First-principles data

Q: What does r2SCAN+rVV10 give for NiSc2RuTe2 (space group I-42d)?
A: The magnetic moment per atom is 0.00 μB/atom.

Q: What does r²SCAN give for KB3SeO7 (space group P21/c)?
A: The energy of the self-trapped hole level above the valence band maximum is 1.78 eV and the stabilisation energy of the self-trapped hole relative to the delocalised hole is 0.74 eV.